Calculated properties

## NaLiZnSe₂ in No. 12, (110) facet, 7.6 Å film
HSE results
calculated E_gap: 3.16 eV

## HgZn₂S₂Se in No. 160, (112̄0) facet, 9.8 Å film
HSE results
calculated E_gap: 2.08 eV

## MgAg₂Zn₆ in No. 12
DFT-LDA results
calculated E_gap: 0.00 eV

## Co3RhAs4P4 in P1
AM05 results
calculated E_gap: 0.33 eV

## TiTa₂NbC₄ in No. 99, (110) facet, 6.6 Å film
HSE results
calculated E_gap: 0.00 eV

## Ni₂AsSe₂ in No. 194, nanosheet, 1 layer
r²SCAN results
calculated E_gap: 0.00 eV

## Ba₂SrV₃O₉ in No. 164
rVV10 results
calculated E_gap: 0.00 eV

## bct elemental silicon in No. 139
r²SCAN results
calculated E_gap: 0.39 eV
observed: Si (crystalline, Fd-3m): band gap = 1.1 eV

## Ru2Ir3Zn in P4/mmm
vdW-DF-cx results
calculated E_gap: 0.00 eV

## PtNi3Al6 in P3m1, (11-20) surface, 8.1 Å film
HISS results
calculated E_gap: 0.00 eV

## Zr5Al3 in I4/mcm, (101) surface, 9.6 Å film
HSE results
calculated E_gap: 0.00 eV

## Hf₂Ti₃MoSi₄ in No. 6
vdW-DF-C09 results
calculated E_gap: 0.00 eV

## Cs2PaF7 in C2/c, (001) surface, 13.9 Å film
HISS results
calculated E_gap: 7.41 eV

## Nb₂TiMoC₄ in No. 119, (100) facet, 8.8 Å film
r2SCAN+D3(BJ)-ATM results
calculated E_gap: 0.00 eV

## ordered SiSe₀.₅S₀.₅ in No. 5
HSE results
calculated E_gap: 0.68 eV

## Cr₂CuC in No. 59
HSE results
calculated E_gap: 0.00 eV

## BaIn₂Te₄ in No. 97, (100) facet, 16.9 Å film
HISS results
calculated E_gap: 2.12 eV

## Ba₂AgSi, (112̄0)-oriented film, about 9 Å thick (on the ordered crystal's own axes)
HSE03 results
remark: doubtful: a missing or small moment may come from starting with too little spin, or none
calculated E_gap: 0.00 eV

## AuInSb in No. 216
r2SCAN-L results
calculated E_gap: 0.00 eV

## ZrMnGe in Pnma, (010) surface, 3.7 Å film
GGA-PBEsol results
calculated E_gap: 0.00 eV

## Fr₂BiF₆, (101̄1)-oriented film, about 8 Å thick (on the ordered crystal's own axes)
r2SCAN-L results
calculated E_gap: 0.00 eV

## RhTaO₄ in No. 13
GW (G0W0@r2SCAN) results
calculated E_gap: 1.76 eV

## La₂PtSn₂ in No. 12
BEEF-vdW results
calculated E_gap: 0.00 eV

## rock-salt MgSe in Fm-3m
ωB97X results
calculated E_gap: 7.13 eV
observed: MgSe (zinc blende, F-43m): band gap = 4.05 eV (300 K)